DFT results

* MnCoPd2 [Pmmm], (110) surface, 6.7 Å film: GGA-PBE average DOS within approximately ±0.2 eV of the Fermi level 1.001 states/eV per atom, spin polarisation near the Fermi level -74.50 %, highest spin moment of any atom 3.986 μB
* cubic CdNi2O4 [Fd-3m]: GGA-PBEsol heat of formation -0.9 eV/atom
* trigonal HfTaNbC3 [P3m1], neutral Nb-site vacancy (V_Nb), vs. pure elements, 24 atoms/cell: DFT-LDA (remark: doubtful: it includes the strain energy of another functional's geometry) defect formation enthalpy ΔHf 6.5 eV
* Si2N2O [Cmc21], (010) surface, 11.0 Å film: GGA-PBEsol specific surface energy 2.2 J m-2